Compound & Space group & Theory & min. optical phonon freq. at Γ (imag. as negative) [cm⁻¹] \\
\hline
ordered W$_{0.4}$Mo$_{0.6}$S$_{0.4}$Se$_{1.6}$ & Cm, #8 & PET-MAD-S 1.6+D3(BJ) (machine-learned potential) & 49.51 \\